formula & space group & system & theory & remark & result \\
\hline
Au2Ta & Immm & - & LAK & doubtful: it includes the strain energy of another functional's geometry & formation energy 0.10 eV per atom \\
In7P5As2 & I-4m2 & +3% biaxial strain in the (100) plane & GFN1-xTB (tight binding) & - & volume 27.9 Å³ per atom \\
PtGa & R-3m & - & rev-vdW-DF2 & - & volume 17.5 Å³ per atom \\
C14H4Te12 & P-1 & at 4.5 GPa & TM & - & calculated band gap 0.00 eV \\
CuW5 & P4/mmm & - & HSE06 & - & volume 15.2 Å³ per atom \\
GaMgSSb & R3m & with the lattice vectors of CdGaSbS & PBEsol & - & calculated band gap 0.84 eV \\
Au3Sb4Sr2Zr & P-4m2 & - & optPBE-vdW & - & formation energy -0.56 eV per atom \\
CNNaO & Cm & - & LDA+U & - & mean electron effective mass 0.66 electron masses \\